Simulation summary

formula; space group; case; functional; remark; displacement of Hf from the lattice site [Å]
BN; F-43m; Hf on B's site, charge +1; r²SCAN; -; 0.01
4H-SiC; P63mc; Hf on Si's site, 4H polytype, quasi-cubic (k) Si site, neutral; r²SCAN; -; 0.06
germanium-I; -; Hf at a substitutional site (Hf_Ge), neutral, Hf relaxed off the site, like an interstitial beside a vacancy; r²SCAN; rough, as its electronic state depends on the k-points; 2.19
cubic BAs; F-43m; Hf on B's site, charge +1, Hf relaxed off the site; r²SCAN; -; 1.00
diamond (carbon); -; Hf at a substitutional site (Hf_C), neutral; r²SCAN; -; 0.44
wurtzite BeO; P63mc; Hf on Be's site, charge +2; r²SCAN; -; 0.14